When a (110)-oriented surface of Br6CsRbSn in F-43m (15.7 Å thin film) is calculated with MACE-MPA-0 (machine-learned potential), the surface energy σ is 0.1 J/m^2.

We ran LDA on a (10-10)-oriented surface of Pb3SeTe2 in P-3m1 (3.9 Å thin film) (remark: doubtful: it includes the strain energy of another functional's geometry) and found that its surface energy σ is 0.6 J/m^2.